Simulation summary

[DFT-r2SCAN] Ca2Pd2Sn3 (C2/m): single-crystal elastic constant C46 = -1.1 GPa
[r2SCAN+rVV10] Nd2Bi (I4/mmm): single-crystal elastic constant C11 = 87.0 GPa, single-crystal elastic constant C12 = 42.3 GPa, single-crystal elastic constant C13 = 38.1 GPa, single-crystal elastic constant C33 = 117 GPa, single-crystal elastic constant C44 = 30.6 GPa, single-crystal elastic constant C66 = 51.1 GPa
[DFT-r2SCAN] Ba3ZnPtO6 (R-3c): single-crystal elastic constant C11 = 183 GPa, single-crystal elastic constant C12 = 84.2 GPa, single-crystal elastic constant C13 = 62.0 GPa, single-crystal elastic constant C33 = 216 GPa, single-crystal elastic constant C44 = 23.2 GPa, single-crystal elastic constant C14 = -1.9 GPa
[r2SCAN+rVV10] SrCuSb (P63/mmc): single-crystal elastic constant C11 = 135 GPa, single-crystal elastic constant C12 = 37.2 GPa, single-crystal elastic constant C13 = 26.4 GPa, single-crystal elastic constant C33 = 74.7 GPa, single-crystal elastic constant C44 = 34.8 GPa
[DFT-r2SCAN] V2Mo3Cr2 (C2/m): single-crystal elastic constant C46 = 6.3 GPa
[r2SCAN+rVV10] Ba5Bi2P (C2/c): single-crystal elastic constant C44 = 15.8 GPa, single-crystal elastic constant C55 = 16.0 GPa, single-crystal elastic constant C66 = 12.0 GPa, single-crystal elastic constant C15 = 2.8 GPa, single-crystal elastic constant C25 = -4.8 GPa, single-crystal elastic constant C35 = 4.4 GPa
[DFT-r2SCAN] MoCo3Al2 (P4/mmm): single-crystal elastic constant C11 = 300 GPa, single-crystal elastic constant C12 = 61.1 GPa, single-crystal elastic constant C13 = 134 GPa, single-crystal elastic constant C33 = 289 GPa, single-crystal elastic constant C44 = 169 GPa, single-crystal elastic constant C66 = 132 GPa
[DFT-r2SCAN] Y4MnS7 (Cm): single-crystal elastic constant C44 = 28.9 GPa, single-crystal elastic constant C55 = 30.1 GPa, single-crystal elastic constant C66 = 47.1 GPa, single-crystal elastic constant C15 = -3.9 GPa, single-crystal elastic constant C25 = 3.1 GPa, single-crystal elastic constant C35 = -2.0 GPa
[DFT-r2SCAN] Sc4Mg3Co (P4/mmm): single-crystal elastic constant C11 = 116 GPa, single-crystal elastic constant C12 = 17.0 GPa, single-crystal elastic constant C13 = 45.5 GPa, single-crystal elastic constant C33 = 69.0 GPa, single-crystal elastic constant C44 = 55.7 GPa, single-crystal elastic constant C66 = 22.4 GPa
[r2SCAN+rVV10] CsYTe4 (P4/nbm): single-crystal elastic constant C11 = 61.0 GPa, single-crystal elastic constant C12 = 36.5 GPa, single-crystal elastic constant C13 = 13.0 GPa, single-crystal elastic constant C33 = 44.0 GPa, single-crystal elastic constant C44 = 13.1 GPa, single-crystal elastic constant C66 = 41.1 GPa
[DFT-r2SCAN] VFe2Ir5 (Fmm2): single-crystal elastic constant C11 = 535 GPa, single-crystal elastic constant C12 = 156 GPa, single-crystal elastic constant C13 = 171 GPa, single-crystal elastic constant C22 = 500 GPa, single-crystal elastic constant C23 = 201 GPa, single-crystal elastic constant C33 = 492 GPa
[DFT-r2SCAN] AgInGeS4 (I-4): single-crystal elastic constant C16 = 1.6 GPa
[DFT-r2SCAN] ScPtGa2 (Cmcm): single-crystal elastic constant C44 = 72.4 GPa, single-crystal elastic constant C55 = 88.7 GPa, single-crystal elastic constant C66 = 45.4 GPa
[DFT-r2SCAN] LaRh(BO3)2 (R-3): single-crystal elastic constant C15 = -20.1 GPa
[DFT-r2SCAN] Sc4PS3 (Cmmm): single-crystal elastic constant C11 = 181 GPa, single-crystal elastic constant C12 = 34.1 GPa, single-crystal elastic constant C13 = 89.0 GPa, single-crystal elastic constant C22 = 236 GPa, single-crystal elastic constant C23 = 36.7 GPa, single-crystal elastic constant C33 = 184 GPa
[DFT-r2SCAN] NiCu3 (Cmmm): single-crystal elastic constant C44 = 110 GPa, single-crystal elastic constant C55 = 40.1 GPa, single-crystal elastic constant C66 = 109 GPa
[r2SCAN+U+rVV10] amarantite (Fe2O(SO4)2·7H2O): single-crystal elastic constant C24 = -2.3 GPa, single-crystal elastic constant C25 = 0.8 GPa, single-crystal elastic constant C26 = -1.0 GPa, single-crystal elastic constant C34 = -10.7 GPa, single-crystal elastic constant C35 = 0.9 GPa, single-crystal elastic constant C36 = 3.3 GPa
[DFT-r2SCAN] RuPdGa2 (P4/mmm): single-crystal elastic constant C11 = 300 GPa, single-crystal elastic constant C12 = 129 GPa, single-crystal elastic constant C13 = 155 GPa, single-crystal elastic constant C33 = 276 GPa, single-crystal elastic constant C44 = 80.1 GPa, single-crystal elastic constant C66 = 63.3 GPa
[DFT-r2SCAN] La3Co2Zn2 (C2/m): single-crystal elastic constant C11 = 84.7 GPa, single-crystal elastic constant C12 = 42.0 GPa, single-crystal elastic constant C13 = 39.0 GPa, single-crystal elastic constant C22 = 74.5 GPa, single-crystal elastic constant C23 = 43.9 GPa, single-crystal elastic constant C33 = 71.9 GPa
[DFT-r2SCAN] La2RhGe (Amm2): single-crystal elastic constant C11 = 89.4 GPa, single-crystal elastic constant C12 = 48.1 GPa, single-crystal elastic constant C13 = 53.7 GPa, single-crystal elastic constant C22 = 102 GPa, single-crystal elastic constant C23 = 70.4 GPa, single-crystal elastic constant C33 = 71.7 GPa
[DFT-r2SCAN] YCu4Ag (F-43m): single-crystal elastic constant C11 = 176 GPa, single-crystal elastic constant C12 = 89.6 GPa, single-crystal elastic constant C44 = 40.8 GPa
[r2SCAN+rVV10] C9H18N2O4 (P21): single-crystal elastic constant C46 = -2.1 GPa
[DFT-r2SCAN] Lu3Ru (Pnma): single-crystal elastic constant C44 = 31.0 GPa, single-crystal elastic constant C55 = 43.9 GPa, single-crystal elastic constant C66 = 43.1 GPa
[DFT-r2SCAN] YMg11In (C2/m): single-crystal elastic constant C46 = -1.2 GPa